Simulation summary

Task: estimate the r²SCAN+rVV10 shifted to the HSE06 gap result for C6H11N2O4P (P-1).
Answer: n(0) 1.68, electronic dielectric constant 2.82, n(589 nm) 1.71, Δn (long-wavelength limit) 0.246, birefringence Δn at 589 nm 0.278 and Abbe number V_d 30

Task: estimate the r²SCAN+rVV10 shifted to the HSE06 gap result for CdCu2GeTe3S (Cm).
Answer: n(0) 3.33, electronic dielectric constant 11.1, n(589 nm) 3.35, Δn (long-wavelength limit) 0.245, birefringence Δn at 589 nm 0.282 and energy at which direct absorption first reaches 1 per micrometre 0.94 eV

Q: What does r²SCAN+U+rVV10 shifted to the HSE06 gap give for VIn2Br6 (R3)?
A: The n(0) is 1.99, the electronic dielectric constant is 3.98, the n(589 nm) is 2.11, the Δn (long-wavelength limit) is 0.038, the birefringence Δn at 589 nm is 0.016 and the energy at which direct absorption first reaches 1 per micrometre is 2.68 eV.

Q: What does r²SCAN+rVV10 shifted to the HSE06 gap give for Pu2NpTl2S6 (C2/m)?
A: The n(0) is 2.59, the electronic dielectric constant is 6.69, the n(589 nm) is 3.26, the Δn (long-wavelength limit) is 0.345, the birefringence Δn at 589 nm is 1.258 and the energy at which direct absorption first reaches 1 per micrometre is 1.85 eV.